Computed values

Compound; Case; Method; Remark; Log10 of the uptake rate on TiN(100) over that on SiO2 (150 °C)
bare TiN(100) versus amorphous SiO2 with 4.1 OH per nm²; "initial uptake of RuO4 after the inhibitor pivalic acid (100 Pa; a full layer wherever it stays), precursor at 10 Pa"; transition-state theory on rev-vdW-DF2//r2SCAN+rVV10 (no better than guessing on published processes); "this method missed its lab check on sticking probabilities; first steps on ideal surfaces, not a film's selectivity; one patch of a glass that a learned potential made; the slab has a lower form; this approach missed its lab check on selectivity; uptake on TiN(100) is rough"; 1.7